Computed values

Within RPBE//rev-vdW-DF2, the elementary step HCOOH* → CHOH* + O* on Ru(10-15) precovered with 1.8 cyclopentadienyl groups per nm² (slab cell with a surface area of 1.69 nm²) (remark: not checked against measurements) is found to have a reaction energy at infinite separation of the adsorbed species of -0.76 eV.

Within HSE06, interstitial O near the interface of amorphous Al2O3 on amorphous SiO2 (2.0 Å into the amorphous Al2O3 from interface 1, bonded to 3 Al at charge +2, bonded to 4 Al at charge -2, Fermi level at the VBM of amorphous Al2O3, against O2 molecules) (remark: one site in one model; includes a wider rearrangement of the stack; not converged with the cell's size; an unsure charge correction; not checked against measurements) is found to have a formation energy (q = -2) of 3.36 eV.

Within RPBE, Ti diffusion in Mo (bulk) (remark: the same calculation in r2SCAN missed its lab check) is found to have an activation energy for diffusion (including any defect formation energy) of 4.09 eV.

Within HSE06, substitutional Br on the O site in cubic lanthanum sesquioxide (remark: this charge state isn't settled) is found to have a shortest Br–La separation, defect charge +1 of 2.77 Å, a Br off-site displacement, q = +1 of 0.62 Å, a shortest Br–La separation, defect charge 0 of 2.78 Å and a Br off-site displacement, q = 0 of 0.61 Å.